{"compound": "4H-SiC", "space_group": "P63mc", "system": "interstitial Fe, 4H polytype, charge -2, no free-carrier scattering, 1e20 defects/cm³, averaged over directions", "method": "HSE06 (partly with r2SCAN force constants) + T-matrix and Boltzmann transport", "remark": "the same calculation in r2SCAN missed its lab check on dopants that give free carriers; the defect's scattering is probably a little low; from a small supercell, whose images affect the defect strongly", "lattice thermal conductivity at 300 K with a boundary scattering length of 20 nm [W/mK]": 25.0, "lattice thermal conductivity at 300 K with a boundary scattering length of 100 nm [W/mK]": 52.5, "lattice thermal conductivity at 300 K with a boundary scattering length of 1000 nm [W/mK]": 97.1}